DFT results

SG4 run on MoNb6TaC4 in P3m1 finished: DOS near EF (about ±0.4 eV) = 0.453 states/eV per atom
r2SCAN+SOC run on AlCu2Ag in P4mm, V_Ag⁰ defect, 32-site supercell finished: DOS near EF (about ±0.4 eV) = 0.272 states/eV per atom
LAK run on Ta2N in P-31m finished: DOS near EF (about ±0.4 eV) = 0.333 states/eV per atom
PBEsol run on PdPtSc2 in P4/mmm, Pd_Pt⁰ defect, 32-site supercell finished: DOS near EF (about ±0.4 eV) = 0.677 states/eV per atom